Simulation summary

r2SCAN+rVV10 predicts that the etch step (*Si)GeH3 + HCl(g) → *SiH + GeH3Cl(g) (HCl breaking the last Ge-Si back bond) on Si(111) covered by 1 ML H (one per top Si atom) (surface area of 1.15 nm² per cell) (remark: not checked against measurements) has an adsorption energy before reaction (negative if bound) of -0.14 eV, a ΔE_rxn (separated reactants → separated products) of -0.21 eV, a reaction energy to the adsorbed products, referenced to the separated reactants, excluding desorption of -0.34 eV and a desorption energy (E_des) of the gas-phase product of 0.13 eV. HSE06-D3(BJ)//r2SCAN+rVV10 gives the etch step (*O)2Si(OH)2 + H2O(g) → (*O)Si(OH)3 + *OH (H2O breaking the Si-O back bond, with a neighbouring group of the surface as the proton's relay) on α-quartz SiO2(0001) with 9.7 geminal silanols per nm² (1.44 nm² cell) (remark: not checked against measurements) a reactant adsorption energy (negative if bound) of -0.52 eV, a reaction energy from separated reactants to product of 0.95 eV and a reaction energy from separated reactants to product at the most favorable site found of 0.19 eV. RPBE//r2SCAN+rVV10 predicts that the reaction SiHCl3(g) → SiHCl2* + Cl* (dissociative adsorption; the two halves go to the two atoms of one dimer) at whichever two nearby dimer atoms give the lowest path (bare Ge and bare Ge) on clean Si(001)-(2×1) with a top layer of Ge (A = 2.36 nm² per surface cell) (remark: not checked against measurements) has an adsorption energy before reaction (negative if bound) of 0.15 eV and a reaction energy relative to the separated reactants of -0.68 eV.